Calculated properties

rhombohedral Zn₂Sn₂C₃ (R3m, #160) / SevenNet-l3i5 (machine-learned potential) (remark: without LO-TO splitting) / highest zone-center phonon: 685 cm-1
MoSi4C5 (P3m1) / PET-OMAD-S (machine-learned potential) / formation energy: 0.0 eV/atom
monoclinic Sc₄YAlN₆ (C2/m, #12) / GGA-PBE / lowest optical phonon at the zone centre (negative if imaginary): -54.86 cm⁻¹
orthorhombic TiSiO₄ (Cmmm, #65), (001) plane strained biaxially by +1.5%, remaining dimensions unchanged / GGA-PBEsol (remark: doubtful) / mean electronic relative permittivity: 5.805
monoclinic ZnCdBi₄O₁₂ (Pm, #6), (100) biaxial strain, ε = -1.6% / GGA-PBE / lattice constant a: 5.598 Å / lattice constant b: 7.936 Å / lattice constant c: 5.758 Å / density: 7.827 g/cm³ / mean distance to the nearest neighbour: 2.127 Å / shortest distance from Zn to its first shell of neighbours: 2.109 Å
trigonal TiCrMoN₃ (P3m1, #156), under 6 GPa / GGA-PBEsol / lattice constant a: 2.931 Å / lattice constant c: 7.273 Å / density: 7.299 g/cm³ / mean distance to the nearest neighbour: 2.055 Å
RuPdSi4 (R-3m), on the lattice of RuCoSi4 / SCAN / density of states within about 0.2 eV of the Fermi level: 0.314 states/eV per atom
orthorhombic ScNbH₂ (Pmmm, #47) / PET-MAD-S 1.6 (machine-learned potential) / lowest optical phonon at the zone centre (negative if imaginary): 190.3 cm⁻¹